{"compound": "KTaO(P2O7)", "space_group": "P21/c", "method": "HSE06 hybrid DFT", "calculated direct band gap [eV]": 6.02}
{"compound": "Sn₂CdBeP₄", "space_group": "I4̄", "method": "HSE06 hybrid DFT", "calculated direct band gap [eV]": 1.62}
{"compound": "Ta₇P₁₆O₅₆", "space_group": "P1̄", "method": "HSE06 hybrid DFT", "calculated direct band gap [eV]": 0.16}
{"compound": "SnGaAgSe₄", "space_group": "I4̄", "method": "r2SCAN meta-GGA", "calculated direct band gap [eV]": 1.34}
{"compound": "Ba5OS4", "space_group": "I4", "method": "HSE06 hybrid DFT", "calculated direct band gap [eV]": 3.30}
{"compound": "chalcopyrite AISe", "method": "r2SCAN+rVV10", "calculated direct band gap [eV]": 0.37, "observed": "band gap 1.18 eV"}
{"compound": "AlGaAsP", "space_group": "I2₁2₁2₁", "method": "HSE06 hybrid DFT", "calculated direct band gap [eV]": 2.21, "calculated fundamental gap including spin–orbit effects [eV]": 2.09, "calculated density [g/cm3]": 3.88, "energy relative to competing phases [meV atom⁻¹]": 21}
{"compound": "TiBi₁₂O₂₀", "space_group": "I23", "method": "r2SCANh", "calculated direct band gap [eV]": 3.98, "calculated fundamental gap including spin–orbit effects [eV]": 3.26, "calculated density [g/cm3]": 9.01, "energy relative to competing phases [meV atom⁻¹]": -7, "observed": "band gap 3.1 eV (sillenite, single crystal), density 9.1 g/cm³ (sillenite, single crystal, pycnometry)"}
{"compound": "CdAg₂SiSe₃S", "space_group": "Cm", "method": "r2SCAN meta-GGA", "calculated direct band gap [eV]": 1.02}
{"compound": "Ag2PbSeS2", "space_group": "Cmc21", "method": "HSE06+D3", "calculated direct band gap [eV]": 0.24, "calculated fundamental gap including spin–orbit effects [eV]": 0.25, "calculated density [g/cm3]": 6.16, "energy relative to competing phases [meV atom⁻¹]": 183}
{"compound": "bismuth selenide chloride", "space_group": "Pnma", "method": "HSE06+D3", "calculated direct band gap [eV]": 2.57, "calculated density [g/cm3]": 7.14, "energy relative to competing phases [meV atom⁻¹]": -32}
{"compound": "Cd4GeS6", "space_group": "Cc", "method": "HSE06 hybrid DFT", "calculated direct band gap [eV]": 2.43, "observed": "band gap 2.52 eV"}
{"compound": "Bi4CdTe7", "space_group": "P-3m1", "method": "HSE06+D3", "calculated direct band gap [eV]": 0.70, "calculated density [g/cm3]": 8.11, "energy relative to competing phases [meV atom⁻¹]": 7}
{"compound": "AlHg₂CuTe₄", "space_group": "I4̄", "method": "HSE06 hybrid DFT", "calculated direct band gap [eV]": 1.02}
{"compound": "AlGaCu₂Te₂S₂", "space_group": "C2", "method": "HSE06 hybrid DFT", "calculated direct band gap [eV]": 1.63, "calculated density [g/cm3]": 4.90, "energy relative to competing phases [meV atom⁻¹]": 105}
{"compound": "Zr₂HfN₄", "space_group": "Pnma", "method": "r2SCAN meta-GGA", "calculated direct band gap [eV]": 0.32}